DFT results

When a Hf atom (bonded to 4 O, and to Ru of the surface) of intact adsorbed Hf(OiPr)4 on clean Ru(0001) (0.63 nm⁻² coverage) is calculated with PBEsol ΔSCF on r²SCAN+rVV10 geometries (remark: its lab check passed, but had no case like this; its calibration, in a metal, may not carry over; less sure for a transition metal in a compound), the BE(Hf 4f7/2) relative to the Fermi edge with single-line experimental calibration is 14.90 eV.
When dissolved Os in ZrSi2 (space group Cmcm) (rich limits set by the pure elements or spontaneous vacancies, ignoring other compounds) is calculated with r²SCAN (remark: this method missed its lab check; this route is in doubt), the Q (V_Zr mechanism, equilibrium, Zr-rich, from the most stable site) is 10.03 eV and the Si-rich equilibrium activation enthalpy of diffusion via V_Zr, with its most stable site as the zero of energy is 6.86 eV.